MACE-MPA-0 (machine-learned potential) gives zirconium(IV) silicate (space group P21/m) a ΔE_f of -3.08 eV atom⁻¹. When ZrSiO4 (phase not stated) is measured, the formation enthalpy is -2033.4 kJ/mol (298 K). DFT-PBEsol predicts that KMnAs (space group P4/nmm) has a ΔE_f of -0.34 eV atom⁻¹. DFT-PBE gives HfSiC2 (space group P3m1) a ΔE_f of -0.13 eV atom⁻¹. SCAN gives potassium tetrafluoroindate (space group I-4m2) a ΔE_f of -2.73 eV atom⁻¹.